{"formula": "reactant complex of the gas-phase abstraction Ru(C6H6)(chd) + NH2 → Ru(cyclo[CH2CHCHCHCHCH])(C6H6) + NH3", "case": "doublet; chd: 1,3-cyclohexadiene", "xc": "PW6B95-D3(BJ)//ωB97X-D3(BJ)", "remark": "not checked against measurements", "enthalpy relative to the separated reactants at 298 K [kJ mol⁻¹]": -11.4}
{"formula": "gaseous Ru(PH3)", "case": "name: (phosphine)ruthenium", "xc": "PBE0-D3(BJ)//ωB97X-D3(BJ)", "remark": "the singlet is spin-contaminated, so the true gap is probably about twice this; a species has a lower, rearranged form", "E_el(S = 0) − E_el(S = 1) [eV]": 0.18}
{"formula": "single Nb atom on defective monolayer h-BN (free-standing, 4-atom vacancy: one B and its three first neighbours)", "case": "initial adsorption site, periodic layer of 68 atoms per supercell", "xc": "r²SCAN+rVV10", "HOMO energy relative to the vacuum level on the atom's side [eV]": -3.71, "E_LUMO vs. vacuum level on the side with the atom [eV]": -2.47}
{"formula": "MoO2Br2* → MoOBr2* + O* on Mo(110) with 10.7 × 10¹⁴ O atoms/cm² present beforehand", "case": "supercell area of 1.12 nm²", "xc": "optB88-vdW//rev-vdW-DF2", "remark": "the same calculation in rev-vdW-DF2 missed its lab check on clean surfaces' barriers; the layer rearranges into a higher form than its reference, and a lower one may exist; it may split as it lands; the layer has a lower arrangement that the search missed; the saddle has no imaginary mode on a rigid slab; an earlier saddle may be higher", "activation energy from the adsorbed reactant [eV]": 0.65}
{"formula": "a-Al2O3", "case": "reaction Al-O + HF → Al-F + H-O of one molecule with one Al-O bond, for cleavage of one 1.85 Å bond selected for a low transition-state energy, where the attacked Al has 5 O neighbors and the departing O has 3 Al neighbors, with angles of 92° and 145° to the bond at that O", "xc": "r²SCAN on r²SCAN+rVV10 geometries", "remark": "barely checked against measurements; a learned potential made the glass; probably about 0.2 eV too low, to judge by coupled cluster on molecules; the search is unsure in glasses with a metal; the attacked bond doesn't fully break", "saddle-point energy (isolated molecule + pristine glass taken as zero) [eV]": -0.30, "transition-state energy above the molecule's lowest state beside the bond [eV]": 0.05}
{"formula": "o-HfO2", "sg": "Pca2_1", "case": "H_i, charge 0, spin 1/2, about C1 symmetry, nucleus: O with 4 Hf at 2.11 to 2.25 Å, 2.58 Å from the atom with the most spin", "xc": "r²SCAN on HSE06 geometries", "remark": "this charge is never the stable one; the electron may be partly the host's own", "¹⁷O quadrupolar coupling constant C_Q [MHz]": -1.33, "N↑ − N↓ in the atom's Voronoi cell [electrons]": 0.034}
{"formula": "Cl-for-Ni substitution at the CSL interface of NiAl(110) and 3C-SiC(111) (Si-terminated)", "case": "ground-state solute site, one solute per 1.16 nm² of interface, lattice-matched at 10:14 surface cells with a 10.9° twist, SiC strained by 1.4% and -0.6%", "xc": "DFT-r2SCAN", "remark": "an idealized interface, with no sites tried inside the SiC", "site volume of the Cl solute from Voronoi tessellation [Å3]": 16.2}
{"formula": "Cl-terminated Ge(100)-(2×1), one Cl per dimer atom", "case": "etch step (*Ge)2(*GeCl)GeCl + H(g) → (*Ge)(*GeCl)GeHCl + *Ge• (H• breaking the Ge-Ge back bond), 1.28 nm² supercell", "xc": "HSE06-D3(BJ)//r²SCAN+rVV10", "remark": "not checked against measurements; its electronic state is in doubt", "ΔE from the separated reactants to the product [eV]": -0.90}
{"formula": "formation of Co(PF3)4* and H* from CoH(PF3)4* on the Al/Co-terminated CoAl(110) slab with PF3 preadsorbed at a surface density of 1.9 nm⁻²", "case": "supercell area of 1.6 nm²", "xc": "harmonic transition-state theory on r²SCAN+rVV10//rev-vdW-DF2", "remark": "the same calculation in rev-vdW-DF2 missed its lab check on clean surfaces' barriers; the program warned about an electronic state; the slab's lower magnetic state isn't used; may be too fast, as any rise to the separated fragments isn't counted", "log10 k_fwd (s⁻¹) at 200 °C": 8.2, "log10 k_fwd (s⁻¹) at 300 °C": 9.1, "log10 k_fwd (s⁻¹) at 400 °C": 9.7, "log₁₀ of the reaction probability per gas-surface collision at 300 °C, without blocking by the layer": -1.7}
{"formula": "initially bare bixbyite Y2O3(111), after adsorbing 6.2 HF per nm²", "case": "1.94 nm² cell", "xc": "r²SCAN+rVV10", "remark": "a rebuilt layer, which a real surface needn't reach; from a provisional projection", "avg. ICOHP (Y–O back bonds, intact), before modification, surface Y binding 1 added F [eV]": -3.63, "mean ICOHP per intact Y–O back bond in the modified surface, surface Y carrying 1 added F [eV]": -3.29}
{"formula": "Si(111) with a full layer of H, one on each top Si atom", "case": "etch step (*Si)3SiH + HF(g) → (*Si)3SiF + H2(g) (HF replacing H), 1.15 nm² supercell", "xc": "HSE06-D3(BJ)//r²SCAN+rVV10", "remark": "r2SCAN+rVV10 missed its lab check on barriers", "ΔE‡ relative to the adsorbed state [eV]": 1.49, "TS energy relative to separated reactants [eV]": 1.36, "reverse barrier from the adsorbed products [eV]": 2.26}
{"formula": "2-atom Cu cluster on bare hexagonal La2O3(0001)", "case": "most stable cluster geometry obtained, surface reaction not included", "xc": "rev-vdW-DF2", "remark": "the same calculation in r2SCAN+rVV10 missed its lab check", "per-atom dissociation energy of the supported cluster into isolated adatoms [eV]": 0.86, "dissociation energy for loss of one atom as an isolated adatom [eV]": 1.71, "energy per atom relative to the bulk metal [eV]": 1.66, "per-atom atomization energy of the supported cluster, to free atoms and the bare surface [eV]": 1.94}
{"formula": "gadolinium- and silicon-doped Pca2_1 ZrO2 with the two dopants on 6.25% and 3.12% of the cation sites respectively and 1.56% of the O sites vacant for charge compensation", "case": "stress-free, single Zr29Gd2SiO63 special quasirandom structure, lowest-barrier path found without constraints for polarization reversal in 32 formula units", "xc": "r²SCAN+rVV10", "remark": "not checked against measurements; its saddle is one of uniform reversal", "transition-state energy for polarization switching, relative to the initial polar state [meV per formula unit]": 35.9}
{"formula": "wurtzite GaN", "sg": "P6_3mc", "case": "Cl_N, defects of charge +2 at 1 × 10²⁰ cm⁻³, no scattering by free electrons or holes", "xc": "PBEsol (partly with r²SCAN force constants) + T-matrix and Boltzmann transport", "remark": "the same calculation in r2SCAN missed its lab check on dopants that give free carriers; the defect's scattering is probably a little low", "mean phonon-defect scattering rate at 1 THz (force-constant perturbation only) [ns⁻¹]": 0.062, "mean phonon-defect scattering rate at 1.5 THz (force-constant perturbation only) [ns⁻¹]": 0.36, "mean phonon-defect scattering rate at 2 THz (force-constant perturbation only) [ns⁻¹]": 1.4, "mean phonon-defect scattering rate at 3 THz (force-constant perturbation only) [ns⁻¹]": 41, "mean phonon-defect scattering rate at 4 THz (force-constant perturbation only) [ns⁻¹]": 86, "mean phonon-defect scattering rate at 6 THz (force-constant perturbation only) [ns⁻¹]": 66}
{"formula": "silicon-doped InAs (F-43m) with a dopant concentration of 5.6×10²⁰ atoms/cm³ (3.12% of the indium replaced)", "case": "periodically repeated neutral impurity, at the pure host's r2SCAN+rVV10 lattice constants, SOC not included", "xc": "DFT-r2SCAN", "remark": "not checked against measurements", "cell volume times rms matrix element of the dopant potential between conduction states separated by 0.90 Å⁻¹ and lying 1.27 eV from the band edge [eV Å³]": 190}
{"formula": "reaction RhH(PF3)4(g) + SiH4(g) → RhSi(s) + 4 PF3(g) + 5/2 H2(g)", "xc": "ωB97M-V with measured sublimation enthalpies and rev-vdW-DF2's formation energy of the solid", "remark": "this method missed its lab check", "heat of reaction at 298 K (ΔH) [eV]": -0.27}
{"formula": "amorphous InGaZnO4", "case": "O atom (bonded to 2 In and 2 Zn at 2.03 to 2.22 Å), defect-free, quenched sample 5", "xc": "LAK on r²SCAN geometries", "remark": "such values missed their lab check; a learned potential made the glass", "¹⁷O quadrupolar coupling constant C_Q [MHz]": 2.04}
{"formula": "bcc W Σ3(111)[1-10] symmetric tilt grain boundary with interstitial O", "case": "uniaxial tensile strain along the GB normal at 0 K with fixed transverse dimensions, one oxygen atom per 0.17 nm² of GB, bicrystal of 30 sites, 4.5 Å wide at its narrowest, 14 Å between GBs, strain measured from the undoped bicrystal's length", "xc": "DFT-r2SCAN", "distance between the O-W neighbours that the load stretches most (at the highest stress) [Å]": 2.91, "radius of the largest void, to the nearest nucleus (at the highest stress) [Å]": 2.1, "largest lateral slip between neighbouring atoms (at the highest stress) [Å]": 0.4}
{"formula": "bare Co(0001)", "case": "ordered monolayer of the alkyne C10H18 (R-C≡CH → RCC* + ½ H2, R = octyl)", "xc": "rev-vdW-DF2", "remark": "not checked against measurements; a small difference, which magnifies errors", "incremental reaction energy per added molecule (3.81 → 4.76 nm⁻², negative if exothermic) [eV]": -2.7, "incremental reaction energy per added molecule (4.76 → 5.44 nm⁻², negative if exothermic) [eV]": -1.8}
{"formula": "orthorhombic PtCaSb", "sg": "Pnma", "case": "crystal structure from r2SCAN, cell edges b, a, c in order of increasing length", "xc": "r²SCAN + spin-orbit coupling", "ρ₀λ product along a (constant mean free path approximation) [×10⁻¹⁶ Ω m²]": 31.4, "product of bulk resistivity and electron mean free path for current along b, with constant mean free path [×10⁻¹⁶ Ω m²]": 12.7, "resistivity–mean free path product for transport along c, constant-λ approximation [×10⁻¹⁶ Ω m²]": 27.1, "resistivity × mean free path (constant MFP, based on direction-averaged conductivity) [×10⁻¹⁶ Ω m²]": 20.4}
{"formula": "dissociative electron ionisation of an isolated ICN molecule into CN⁺, atomic iodine and 2 outgoing electrons", "case": "parent molecule: cyanogen iodide", "xc": "CCSD(T)//ωB97X-D3(BJ)", "thermodynamic threshold energy at 0 K [eV]": 17.25}
{"formula": "GaN(10-10) surface without adsorbates", "case": "reaction NH3(g) → NH2* + H* (dissociative adsorption; NH2 goes to the Al atom and H to the N atom) at two bonded surface atoms (bare Al and bare N), 1.32 nm² supercell", "xc": "RPBE//r²SCAN+rVV10", "remark": "not checked against measurements; a state may be no true minimum", "ΔE_rxn from the separated reactants to the product [eV]": -1.73}
{"formula": "the aqueous oxidation of the Si-Si bond of Si(SiH3)2F-SiH3 (a cluster model of silicon) by HO2⁻", "case": "3 further explicit waters, etchant at 1 mol/L, multistep oxidation", "xc": "ωB97M-V/C-PCM//B3LYP-D4", "remark": "this method missed its lab check; rough, as its top isn't a saddle", "Gibbs free energy barrier at 25 °C (largest rise from the reactants or any preceding minimum, including off-path minima) [kJ mol⁻¹]": 38.0, "log10 of the pseudo-first-order Eyring rate constant per bond in s⁻¹ at 25 °C and 1 mol/L etchant": 6.1}
{"formula": "hydrogenated amorphous silicon carbon nitride (SiCN:H) with 39 at.% H (model composition Si36N22C28H54)", "case": "one H2O molecule, at rest in the lowest-energy site of one cell, centered 1.84 Å from the nearest atom of the pristine glass, shortest contact O–H 1.83 Å", "xc": "r²SCAN+rVV10", "remark": "the glass is a bond-switching model; for the intact gas, which may also react with the glass", "7th highest harmonic frequency from the guest-only partial Hessian [cm-1]": 220, "8th highest harmonic frequency from the guest-only partial Hessian [cm-1]": 140, "9th highest harmonic frequency from the guest-only partial Hessian [cm-1]": 90}
{"formula": "hafnon (HfSiO4)", "case": "Va_Si, charge 0, spin 1, about C1 symmetry, nucleus: O with 1 O at 1.21 Å, part of the defect and with the most spin", "xc": "PBEsol on HSE06 geometries", "remark": "a lower, rearranged state exists; the state is in doubt", "isotropic hyperfine interaction with the oxygen-17 nucleus [MHz]": -20.9, "anisotropic part b of the ¹⁷O hyperfine interaction (A∥ = a_iso + 2b) [MHz]": 45.4, "¹⁷O quadrupolar coupling constant C_Q [MHz]": -8.97, "N↑ − N↓ in the atom's Voronoi cell [electrons]": 0.986}
{"formula": "short-circuited metal-ferroelectric-metal capacitor with (001)-oriented Pca21 Hf0.5Zr0.5O2 and TiN(110) electrodes", "case": "8 cation planes thick, ordered alloy, rock-salt TiN strained to fit the film, abrupt single-domain model, polarization counted from cubic fluorite, at the interface that the polarization points away from", "xc": "r²SCAN+rVV10", "remark": "not checked against measurements; the film reconstructed here", "2D density of Hf(film)···N(electrode) close contacts [per nm²]": 3.8, "minimum distance between Hf in the film and N in the electrode [angstrom]": 2.46, "average length of interfacial contacts between Hf atoms of the film and N atoms of the electrode [angstrom]": 2.70, "2D density of Zr(film)···Ti(electrode) close contacts [per nm²]": 11.4, "minimum distance between Zr in the film and Ti in the electrode [angstrom]": 2.84, "average length of interfacial contacts between Zr atoms of the film and Ti atoms of the electrode [angstrom]": 3.34}
{"formula": "β-Si3N4(0001) slab terminated by 6.0 NH2 and 6.0 NH per square nanometer of surface", "case": "Zr atom (in C6H18N3Zr; bonded to 3 N, and to 2 N of the surface) of the adsorbed product of the step N-H* + Zr(NMe2)4 → N-Zr(NMe2)3* + HNMe2, coverage 0.67 × 10¹⁴ cm⁻²", "xc": "PBEsol ΔSCF on r²SCAN+rVV10 geometries", "remark": "not checked against measurements; the product may have lower forms; less sure for a transition metal in a compound", "core-level Zr 3d5/2 binding-energy shift (relative to Zr bonded to 4 N in gaseous Zr(NMe2)4) [eV]": -1.07}
{"formula": "amorphous InGaZnO_x (In/Ga/Zn molar ratio 3/1/2)", "case": "In atom (bonded to 5 O; 3.73 Å from the defect) at an O vacancy (charge +2; the missing O was bonded to 3 In and 1 Ga; nearest metals Ga at 2.2 Å, In at 2.3 Å, In at 2.4 Å, In at 2.5 Å and Zn at 3.2 Å)", "xc": "HSE06 on r²SCAN geometries", "remark": "such values missed their lab check, which had only other elements; a learned potential made the glass", "¹¹⁵In NQCC (C_Q) [MHz]": 231}
{"formula": "pseudomorphic Ag on bare cubic TaN(100)", "xc": "r²SCAN+rVV10", "remark": "this method missed its lab check on wetting; a soft, vacancy-free slab, unlike the real crystal; the slab's layers can slide, which moves energies by 0.2 eV", "energy cost per atom of growing monolayer 3 from strain-free bulk metal [eV]": 0.02}
{"formula": "isolated Mn⁰–La⁰ atom pair", "case": "lowest-lying state found, central collision (b = 0), energy in the centre-of-mass frame", "xc": "scalar-relativistic CCSD(T)", "remark": "not checked against measurements", "minimum approach distance at an energy of 10 eV [angstrom]": 1.523, "minimum approach distance at an energy of 30 eV [angstrom]": 1.315, "minimum approach distance at an energy of 100 eV [angstrom]": 1.069, "minimum approach distance at an energy of 300 eV [angstrom]": 0.853, "minimum approach distance at an energy of 1000 eV [angstrom]": 0.620, "minimum approach distance at an energy of 3000 eV [angstrom]": 0.4459}
{"formula": "fcc Ir", "case": "Pt_Ir", "xc": "DFT-PBEsol", "remark": "this method missed its lab check", "elastic dipole P, with P_ij = P δ_ij (positive for expansion of the host) [eV]": 2.3}
{"formula": "pair of neutral Al atoms in vacuum", "case": "lowest-energy electronic state found", "xc": "scalar-relativistic r²SCAN", "energy of the HOMO with the atoms 0.1 Å apart [eV]": -2.49, "energy of the HOMO with the atoms 0.125 Å apart [eV]": -1.65, "energy of the HOMO with the atoms 0.15 Å apart [eV]": -1.35, "energy of the HOMO with the atoms 0.2 Å apart [eV]": -4.14, "energy of the HOMO with the atoms 0.25 Å apart [eV]": -4.70, "energy of the HOMO with the atoms 0.3 Å apart [eV]": -5.18}